DFT-HSE06 run on monoclinic gallium oxide, complex of Sn incorporated on the Ga sublattice and C incorporated on the O sublattice (Sn_{Ga}–C_{O}), lowest-energy structure taken separately for each charge (remark: its two charges lie on unlike sites or axes; not checked against measurements) finished: CTL (+1/-1) referenced to the valence band edge, cell volume changed hydrostatically by -1.5% = 3.219 eV, CTL (+1/-1) referenced to the valence band edge, cell volume changed hydrostatically by +1.5% = 3.128 eV, (+1/-1) charge transition level above the VBM at -2% biaxial strain in the (001) plane = 3.102 eV, (+1/-1) charge transition level above the VBM at +2% biaxial strain in the (001) plane = 3.134 eV, ε(+1/-1) − E_VBM under [100] uniaxial stress at -1% strain = 3.147 eV, ε(+1/-1) − E_VBM under [100] uniaxial stress at +1% strain = 3.196 eV